[LC-ωPBE-D3(BJ)/SMD//B3LYP-D4] hydrolytic Si–N scission mediated by aqueous H3PO4 in a Si(NHSiH3)2(NH2)-NHSiH3 cluster representing silicon nitride, 3 extra explicit H2O, [etchant] = 1 M, associative pathway (remark: this method missed its lab check; probably overstates the barrier, as another protonated group would leave first; another path, with a much lower barrier, may be taken instead; ωB97M-V's Si-N barriers are far below those from measured etch rates): Δ‡G at 25 °C (greatest increase from the reactants or any preceding local minimum, counting those off the path) = 59.1 kJ mol⁻¹, log₁₀(k_TST/s⁻¹) per bond (25 °C, [etchant] = 1 M) = 2.4
[ωB97M-V/SMD//B3LYP-D4] wet-etch step in which HBr in water breaks the In-N bond of the InN cluster model InCl2(H2O)-NH2, reactants plus 3 explicit H2O, preformed etchant complex conc. 1 M, incoming group attaches to the metal first (remark: this method missed its lab check; the metal has fewer neighbors than in many solids, so may react far more easily than its film; the metal may hold too few waters; ωB97M-V's barriers on metals are below measured ones): free energy of activation ΔG_act (25 °C, max. rise from reactants or any prior minimum) = 51.4 kJ mol⁻¹, log10 k (Eyring, per bond, k in s⁻¹, 25 °C, 1 M preassociated etchant) = 3.8
[r2SCAN-D4/SMD//B3LYP-D4] the aqueous cleavage of the Si-Si bond of Si(SiH3)(OH)2-SiH3 (a cluster model of silicon) by HF with acetic acid, 3 further explicit waters, etchant at 1 mol/L, its parts already together, an alternative to the lowest path found, associative path (remark: this method missed its lab check): free energy of activation ΔG_act (25 °C, max. rise from reactants or any prior minimum) = 76.1 kJ mol⁻¹
[PBE0-D3(BJ)/SMD//B3LYP-D4] aqueous-phase reaction SiH3-SiH3 + HF2⁻ (Si–Si cleavage, Si cluster model), 3 additional explicit water molecules, 1 M etchant, associative pathway, not the lowest path found (remark: this method missed its lab check): free energy of activation ΔG_act (25 °C, max. rise from reactants or any prior minimum) = 102.6 kJ mol⁻¹
[ωB97M-V/SMD//B3LYP-D4] aqueous cleavage of the Si-O bond of Si(OSiH3)2(CH3)-OSiH3 (a cluster model of a low-k organosilicate) by acetic acid, 3 additional explicit water molecules, 1 M etchant, associative pathway, not the lowest path found (remark: this method missed its lab check): free energy of activation ΔG_act (25 °C, max. rise from reactants or any prior minimum) = 100.6 kJ mol⁻¹
[PBE0-D3(BJ)/SMD//B3LYP-D4] Si–Si bond cleavage in SiH(GeH3)(SiH3)-SiH3 (SiGe cluster model) by H2O in aqueous solution, 3 additional explicit water molecules, pure water, direct pathway without an adduct (remark: this method missed its lab check): free energy of activation ΔG_act (25 °C, max. rise from reactants or any prior minimum) = 141.7 kJ mol⁻¹, log10 k (Eyring, per bond, k in s⁻¹, 25 °C, pure water) = -12.0
[r2SCAN-D4/SMD//B3LYP-D4] the aqueous cleavage of the Si-O bond of Si(OSiH3)2F-OSiH3 (a cluster model of SiO2) by H3PO4, 3 further explicit waters, etchant at 1 mol/L, associative path (remark: this method missed its lab check): free energy of activation ΔG_act (25 °C, max. rise from reactants or any prior minimum) = 55.7 kJ mol⁻¹, log₁₀(k_TST/s⁻¹) per bond (25 °C, [etchant] = 1 M) = 3.0
[PBE0-D3(BJ)/SMD//B3LYP-D4] the aqueous cleavage of the Si-C bond of SiF3-CH(SiH3)2 (a cluster model of SiC or SiCO) by acid hydrolysis with H3O⁺, 3 further explicit waters, etchant at 1 mol/L, associative path (remark: this method missed its lab check; probably too high, as the hydronium must stay beside the bond): free energy of activation ΔG_act (25 °C, max. rise from reactants or any prior minimum) = 186.7 kJ mol⁻¹, log₁₀(k_TST/s⁻¹) per bond (25 °C, [etchant] = 1 M) = -19.9
[ωB97M-V/C-PCM//B3LYP-D4] the aqueous cleavage of the B-N bond of B(NH2)(OH)-NHB(NH2)2 (a cluster model of boron nitride) by acid hydrolysis with H3O⁺, 3 further explicit waters, etchant at 1 mol/L, an alternative to the lowest path found, associative path (remark: this method missed its lab check): free energy of activation ΔG_act (25 °C, max. rise from reactants or any prior minimum) = 60.7 kJ mol⁻¹
[DLPNO-CCSD(T)/CBS//B3LYP-D4 plus ωB97M-V/SMD solvation] breaking of the Si–O bond by an aqueous HF2⁻ ion in a Si(NH2)(OH)2-OSiH3 cluster representing silicon oxynitride, 3 additional explicit water molecules, 1 M etchant, associative pathway, not the lowest path found (remark: this method missed its lab check): free energy of activation ΔG_act (25 °C, max. rise from reactants or any prior minimum) = 75.7 kJ mol⁻¹
[LC-ωPBE-D3(BJ)/SMD//B3LYP-D4] wet-etch step in which HF in water breaks the Si-O bond of the SiO2 cluster model Si(OH)3-OSiH3, 4 extra explicit H2O, [etchant] = 1 M, associative pathway (remark: this method missed its lab check): free energy of activation ΔG_act (25 °C, max. rise from reactants or any prior minimum) = 60.3 kJ mol⁻¹, log₁₀(k_TST/s⁻¹) per bond (25 °C, [etchant] = 1 M) = 2.2
[r2SCAN-D4/SMD//B3LYP-D4] wet-etch step in which NH3 in water breaks the Ge-O bond of the GeO2 cluster model Ge(OH)3-OGe(OH)3, 3 extra explicit H2O, [etchant] = 1 M, associative pathway (remark: this method missed its lab check): free energy of activation ΔG_act (25 °C, max. rise from reactants or any prior minimum) = 43.7 kJ mol⁻¹, log₁₀(k_TST/s⁻¹) per bond (25 °C, [etchant] = 1 M) = 5.1
[r2SCAN-D4/SMD//B3LYP-D4] aqueous VO(OH)2-OVO(OH)2 + HF + H3O⁺ reaction (V–O cleavage, V2O5 cluster model), reactants plus 3 explicit H2O, preformed etchant complex conc. 1 M, incoming group attaches to the metal first (remark: this method missed its lab check; the metal has fewer neighbors than in many solids, so may react far more easily than its film; the metal may hold too few waters; ωB97M-V's barriers on metals are below measured ones; forms with a further bridge, which can be much lower, were left out): free energy of activation ΔG_act (25 °C, max. rise from reactants or any prior minimum) = 50.3 kJ mol⁻¹, log10 k (Eyring, per bond, k in s⁻¹, 25 °C, 1 M preassociated etchant) = 4.0
[r2SCAN-D4/SMD//B3LYP-D4] aqueous PO(OH)2-OSi(OH)3 + HF2⁻ reaction (P–O cleavage, cluster model of phosphosilicate glass), 3 extra explicit H2O, [etchant] = 1 M, associative pathway (remark: this method missed its lab check): free energy of activation ΔG_act (25 °C, max. rise from reactants or any prior minimum) = 110.0 kJ mol⁻¹, log₁₀(k_TST/s⁻¹) per bond (25 °C, [etchant] = 1 M) = -6.5
[PBE0-D3(BJ)/SMD//B3LYP-D4] breaking of the Si–O bond by an aqueous HF2⁻ ion in a SiF3-OSi(NH2)3 cluster representing silicon oxynitride, 3 additional explicit water molecules, 1 M etchant, associative pathway, not the lowest path found (remark: this method missed its lab check; rough, as a constrained structure stands in for a saddle): free energy of activation ΔG_act (25 °C, max. rise from reactants or any prior minimum) = 60.3 kJ mol⁻¹
[PBE0-D3(BJ)/SMD//B3LYP-D4] the aqueous cleavage of the Si-O bond of SiH2(OSiH3)-OSiH3 (a cluster model of hydrogen silsesquioxane) by H3PO4, 3 further explicit waters, etchant at 1 mol/L, an alternative to the lowest path found, associative path (remark: this method missed its lab check): free energy of activation ΔG_act (25 °C, max. rise from reactants or any prior minimum) = 69.0 kJ mol⁻¹
[ωB97M-V/SMD//B3LYP-D4] oxidative attack of HO2⁻ on the Si–Si bond of the SiH2(OH)–SiH2SiH3 cluster model of Si in water, 3 extra explicit H2O, [etchant] = 1 M, multistep oxidation pathway (remark: this method missed its lab check): free energy of activation ΔG_act (25 °C, max. rise from reactants or any prior minimum) = 23.8 kJ mol⁻¹, log₁₀(k_TST/s⁻¹) per bond (25 °C, [etchant] = 1 M) = 8.6, dilute-limit log k at 25 °C (k = second-order Eyring rate constant per bond in M⁻¹ s⁻¹) = 9.9
[LC-ωPBE-D3(BJ)/SMD//B3LYP-D4] attack of aqueous F⁻ on the oxide of SiGe (modeled by the Si(OH)3-OGe(OH)3 cluster) with rupture of the Si–O bond, 3 extra explicit H2O, [etchant] = 1 M, associative pathway (remark: this method missed its lab check): free energy of activation ΔG_act (25 °C, max. rise from reactants or any prior minimum) = 62.7 kJ mol⁻¹, log₁₀(k_TST/s⁻¹) per bond (25 °C, [etchant] = 1 M) = 1.8
[ωB97M-V/C-PCM//B3LYP-D4] the aqueous cleavage of the Sc-O bond of Sc(OH)F(H2O)-OSc(OH)2(H2O) (a cluster model of Sc2O3) by HF2⁻, 3 further explicit waters, etchant at 1 mol/L, an alternative to the lowest path found, a path on which the metal first binds the new group (remark: this method missed its lab check; the metal has fewer neighbors than in many solids, so may react far more easily than its film; the metal may hold too few waters; ωB97M-V's barriers on metals are below measured ones; forms with a further bridge, which can be much lower, were left out): free energy of activation ΔG_act (25 °C, max. rise from reactants or any prior minimum) = 70.7 kJ mol⁻¹
[r2SCAN-D4/SMD//B3LYP-D4] aqueous oxidation of the Si-Si bond of SiH2-SiH2 in the ring SiH2(SiH2)3 (a cluster model of amorphous silicon) by H2O2, one-step oxidation, [etchant] = 1 M, 3 extra explicit H2O (remark: this method missed its lab check): free energy of activation ΔG_act (25 °C, max. rise from reactants or any prior minimum) = 66.6 kJ mol⁻¹, log₁₀(k_TST/s⁻¹) per bond (25 °C, [etchant] = 1 M) = 1.1
[LC-ωPBE-D3(BJ)/SMD//B3LYP-D4] aqueous TiF3-OTi(OH)3 + HF + H3O⁺ reaction (Ti–O cleavage, TiO2 cluster model), reactants plus 3 explicit H2O, preformed etchant complex conc. 1 M, incoming group attaches to the metal first (remark: this method missed its lab check; the metal has fewer neighbors than in many solids, so may react far more easily than its film; the metal may hold too few waters; ωB97M-V's barriers on metals are below measured ones; forms with a further bridge, which can be much lower, were left out): free energy of activation ΔG_act (25 °C, max. rise from reactants or any prior minimum) = 34.0 kJ mol⁻¹, log10 k (Eyring, per bond, k in s⁻¹, 25 °C, 1 M preassociated etchant) = 6.8
[PBE0-D3(BJ)/SMD//B3LYP-D4] the aqueous cleavage of the Si-O bond of SiF2-O in the ring SiF2O(SiH2O)3 (a cluster model of SiO2) by F⁻, 3 further explicit waters, etchant at 1 mol/L, an alternative to the lowest path found, associative path (remark: this method missed its lab check): free energy of activation ΔG_act (25 °C, max. rise from reactants or any prior minimum) = 49.2 kJ mol⁻¹
[r2SCAN-D4/SMD//B3LYP-D4] wet-etch step in which HF in water breaks the Si-N bond of the SiCN cluster model Si(OH)3-N(CH3)2, 3 extra explicit H2O, [etchant] = 1 M, associative pathway (remark: this method missed its lab check; ωB97M-V's Si-N barriers are far below those from measured etch rates): free energy of activation ΔG_act (25 °C, max. rise from reactants or any prior minimum) = 15.3 kJ mol⁻¹, log₁₀(k_TST/s⁻¹) per bond (25 °C, [etchant] = 1 M) = 10.1
[LC-ωPBE-D3(BJ)/SMD//B3LYP-D4] ring-opening reaction between aqueous OH⁻ and the strained-SiO2 model compound SiF2O(SiH2O)2 via Si–O scission at SiF2-O, 3 extra explicit H2O, [etchant] = 1 M, associative pathway (remark: this method missed its lab check): free energy of activation ΔG_act (25 °C, max. rise from reactants or any prior minimum) = 42.1 kJ mol⁻¹, log₁₀(k_TST/s⁻¹) per bond (25 °C, [etchant] = 1 M) = 5.4